DFT results

According to HSE06@PBE, CaZn$_2$P$_2$ (#164) (uniaxially strained by -2% along [0001]) has a calculated smallest valence-to-conduction band gap at the same k-point of 1.703 eV.
According to PBEsol, Ga$_5$PAs$_4$ (#160) ((0001) in-plane biaxial strain of +1%) has an electron effective mass m* of 0.04 m₀.
At the PBEsol+D3 level, MgZnO$_2$ (#156) (+2% equibiaxial strain in (0001), other strain components zero) shows a strain energy E$_s$ of 9.619 meV atom⁻¹ and a ⟨σ$_∥$⟩ (tension positive) of 5.963 GPa.
According to PBEsol, RbKCd$_2$F$_6$ (#225) has an electron effective mass m* of 0.43 m₀.